DFT results

amorphous phase of In-Ga-Zn-O with 1:3:6 cation stoichiometry, Zn atom (bonded to 4 O at 1.96 to 2.04 Å), defect-free, melt-quenched sample 6 by r²SCAN with semicore states (remark: such values missed their lab check; a learned potential made the glass) -> C_Q(⁶⁷Zn) 20.1 MHz
InGaZnO4 (amorphous), reaction Zn-O + H2 → Zn-H + H-O of one molecule with one Zn-O bond, final (product) state at a representative Zn–O bond (1.99 Å), attacked Zn environment 4 O, leaving O environment 3 Zn + 1 In at 107°, 108° and 126° to the bond by r²SCAN+rVV10 (remark: a learned potential made the glass; other bonds change too; reducing the cations instead may be far more favourable) -> net Bader charge of the zinc atom under attack 1.19 e, Bader charge q(O) of the leaving atom -1.28 e, Bader charge of the molecule's attacking hydrogen -0.41 e, Bader charge on the transferred H atom 0.53 e
a-In2O3, In atom (bonded to 6 O at 2.08 to 2.38 Å), defect-free, melt-quenched sample 6 by r²SCAN with semicore states (remark: such values missed their lab check, which had only other elements; a learned potential made the glass) -> ¹¹⁵In C_Q -266 MHz
HCOOH adsorbed on the Rh(111) surface with 1.9 preadsorbed EtCp ligands per nm², periodic surface cell of 1.57 square nanometres by r²SCAN+rVV10//rev-vdW-DF2 (remark: the same calculation in rev-vdW-DF2 missed its lab check on clean surfaces; an adsorbed state may be short-lived; the slab's lower magnetic state isn't used; the clean surface's cell may differ in width) -> coverage-induced change in adsorption energy from the clean surface (positive if weaker) 0.10 eV
a-Ga2O3, Ga atom (bonded to 5 O; 3.87 Å from the defect) at an O vacancy (charge 0; the missing O was bonded to 3 Ga; nearest metals Ga at 1.4 Å, Ga at 1.5 Å, Ga at 2.8 Å, Ga at 3.2 Å and Ga at 3.3 Å) by HSE06 on r²SCAN geometries (remark: such values missed their lab check; a learned potential made the glass) -> ⁷¹Ga quadrupole coupling constant (C_Q) 11.0 MHz
reaction Ti(C6H6)2(g) + SiH3CH3(g) → TiSi(s) + 19/9 C6H6(g) + 2 H2(g) + 1/3 CH4(g) by r²SCAN+rVV10//rev-vdW-DF2 (remark: this method missed its lab check, putting depositions too far uphill) -> ΔEel for the reaction -1.06 eV, thermodynamic driving force as ΔG of reaction at 200 °C, each gas at 1 bar -2.47 eV, thermodynamic driving force as ΔG of reaction at 300 °C, each gas at 1 bar -2.74 eV, thermodynamic driving force as ΔG of reaction at 400 °C, each gas at 1 bar -3.01 eV
amorphous phase of In-Ga-Zn-O with 3:2:1 cation stoichiometry, In atom (bonded to 5 O; to 6 O without the defect; 2.30 Å from the defect) at an O vacancy (charge 0; the missing O was bonded to 3 In; nearest metals In at 1.7 Å, In at 2.0 Å, In at 2.3 Å, Ga at 3.0 Å and Ga at 3.5 Å) by r2SCAN (remark: not checked against measurements; a learned potential made the glass; with the core hole its sign may differ) -> initial-state In 1s core-level binding energy shift relative to the In average in the defect-free film 0.24 eV, initial-state indium 1s core-electron binding energy minus that of the same atom without the defect 0.49 eV
zinc-blende ZnS(110), with one H2S for each top Zn, a third of them split into SH and H, band of the S-H stretch of SH bonded to Zn (mixed with the free S-H stretch of hydrogen-bonded SH2 bonded to Zn; one mode per cell), 1.2 nm² cell by rev-vdW-DF2 -> average bond length for the stretching mode 1.359 Å
second transition state in the aqueous cleavage of the B-O bond of B(OH)F-OSi(OH)3 (a cluster model of borosilicate glass) by HO2⁻ (keeping its O-O bond), 3 further explicit waters, etchant at 1 mol/L, associative path; at this point: B-O breaks by ωB97M-V/SMD//B3LYP-D4 -> B–O(leaving group) Wiberg bond index 0.14, intrinsic atomic orbital (IAO) charge on the B center 1.01 e, IAO partial charge of the leaving oxygen atom -1.03 e
molybdenum (Im-3m), pair of substitutional chlorine (replacing molybdenum) and interstitial oxygen atoms, 108-site cell, 2.36 Å separation, no common host neighbours, O with 5 Mo neighbours by RPBE on rescaled r²SCAN geometries (remark: not checked against measurements; the interaction reaches far, so further shells and periodic images may matter) -> E_bind (> 0 attractive, < 0 repulsive) 1.817 eV
MgO (Fm-3m), B on Mg's site next to B on Mg's site, charge -1, spin 1/2, about C2v symmetry, nucleus: Mg with 6 O at 2.05 to 2.20 Å, 2.7 Å from the atom with the most spin, mean of 4 alike by r²SCAN on HSE06 geometries (remark: the isotropic part lacks core polarization) -> ²⁵Mg Fermi contact term a_iso 1.00 MHz, ²⁵Mg axial hyperfine parameter b (A∥ = a + 2b) -0.10 MHz
polar orthorhombic ZrO2 (space group Pca2₁), epitaxial constraint: polar phase (101), biaxial strain -1%, orientation chosen by lowest energy for this phase by LDA (remark: not checked against measurements) -> shortest axis of the pseudocubic unit cell 4.966 Å, intermediate pseudocubic lattice parameter 5.026 Å, longest cell edge in the pseudocubic setting 5.213 Å
IrCl3* on Si-terminated IrSi(011) (b < a < c) at a preadsorbed Si coverage of 7.6 nm⁻², periodic surface cell of 1.57 square nanometres by optB88-vdW//rev-vdW-DF2 (remark: the same calculation in rev-vdW-DF2 missed its lab check on clean surfaces; an adsorbed state may be short-lived; it may split as it lands) -> surface binding energy of the adsorbate, Eb (negative if bound) -6.41 eV
interfacial V in the Cu(111)/Ti-TiN(111) coincidence interface (Ti-terminated TiN), 0.66 nm² of interface per solute atom, surface cell ratio 4:3, relative rotation 30°, residual TiN strain -2.4% / -2.4% by RPBE (remark: not checked against measurements; an idealized interface, with no sites tried inside the TiN) -> minimum segregation energy over all sites, relative to a substitutional site in bulk Cu (negative if bound) -0.38 eV
reaction Ir(cod)(Cp)* → Ir(cyclo[CCHCHCHCH])(cod)* + H* on Ir(211) precovered with 7.7 NH per nm², 1.82 nm² cell, cod: 1,5-cyclooctadiene by harmonic transition-state theory on r²SCAN+rVV10//rev-vdW-DF2 (remark: the same calculation in rev-vdW-DF2 missed its lab check on clean surfaces' barriers; any barrier to entering the layer is left out; may be too fast, as any rise to the separated fragments isn't counted) -> log10 γ (reaction probability per gas-phase collision with the surface, no blocking by the layer, 300 °C) -0.6
cubic zinc-blende GaN with 25% of the cations substituted by Zn and 8.33% by W, fully relaxed, single Ga32Zn12W4N48 SQS by r²SCAN+rVV10 -> average AIM (Bader) charge of Ga 1.65 e, average AIM (Bader) charge of Zn 1.11 e, average AIM (Bader) charge of W 2.48 e, average AIM (Bader) charge of N -1.58 e